First-principles data

1. ordered TiSi0.75Ge0.25 (P2/m, #10), neutral missing Ge atom (V_Ge), supercell size: 32 atoms: LDA density of states within about 0.4 eV of the Fermi energy 0.707 states/eV per atom